DFT results

| Formula | System | Functional | Remark | Result |
|---|---|---|---|---|
| indium zinc oxide (amorphous, 2 In per 1 Zn) | In atom (bonded to 5 O at 2.06 to 2.21 Å), no defects, quench #7 | r2SCAN with semicore states | such values missed their lab check, which had only other elements; a learned potential made the glass; the sign means little, as η is near 1 | quadrupole coupling constant C_Q of ¹¹⁵In 84 MHz |
| the reaction RhCl(CO)2* → RhCl(CO)* + CO* on Al/Rh-terminated RhAl(110) precovered with 5.9 Cl per nm² | 1.01 nm² cell | rev-vdW-DF2 | this method missed its lab check on clean surfaces' barriers | transition-state energy relative to the gas-phase reactant -1.42 eV; change in transition-state energy from the clean surface, with both energies relative to the gas 1.73 eV |